| crystal | space group | system | method | result |
|---|---|---|---|---|
| K2NiF4-type Ca<sub>2</sub>GeO<sub>4</sub> | - | Ge 3d5/2 XPS peak | HSE | binding energy relative to the valence band maximum 28.54 eV |
| ordered Mg<sub>0.5</sub>Zn<sub>0.5</sub>SiP<sub>2</sub> | I-4, no. 82 | Si 2p XPS peak, reference: silicon, in space group 227 | r²SCAN | binding energy relative to the valence band maximum 99.68 eV; core-level binding energy shift 0.89 eV; initial-state component of the XPS chemical shift 0.67 eV; final-state contribution to the core-level shift 0.22 eV |
| spinel Cu2GeO4 | I41/amd | Cu 2p3/2 core level | HSE | binding energy relative to the valence band maximum 929.22 eV |
| Zn(H<sub>2</sub>PO<sub>2</sub>)<sub>2</sub> | Pmma, no. 51 | Zn 2p3/2 XPS peak | HSE | binding energy relative to the valence band maximum 1016.31 eV |
| Ta2O5 | C2/m | Ta 4f core level, reference: tantalum, in space group 229 | r²SCAN | binding energy relative to the valence band maximum 24.01 eV; core-level binding energy shift 2.41 eV; initial-state component of the XPS chemical shift 0.54 eV; final-state contribution to the core-level shift 1.86 eV |
| YVO<sub>3</sub> (yttrium vanadium oxide) | Pnma, no. 62 | V 2p3/2 XPS peak | r2SCAN+U | binding energy relative to the valence band maximum 514.50 eV |
| Ag<sub>3</sub>Sn<sub>2</sub>Si<sub>3</sub>P<sub>6</sub> | I-43m, no. 217 | Ag 3d XPS peak, reference: silver, in space group 225 | r²SCAN | binding energy relative to the valence band maximum 368.87 eV; core-level binding energy shift 0.57 eV; initial-state component of the XPS chemical shift 0.35 eV; final-state contribution to the core-level shift 0.23 eV |
| Ba<sub>3</sub>SiO<sub>5</sub> | I4/mcm, no. 140 | Ba 3d5/2 XPS peak | HSE | binding energy relative to the valence band maximum 774.08 eV |